DFT results

We ran LAK on H_i in a supercell of a-HfO₂ between TiN(111) electrode slabs with an added 5.2 O per nm² (0.9 Å from the electrode's outer plane at interface 1, 8.6×10¹³ per cm²) (remark: one site in one model; includes a wider rearrangement of the stack; not checked against measurements) and found that its formation energy at the metal gate Fermi level, chemical potential from H₂ molecules is -0.68 eV.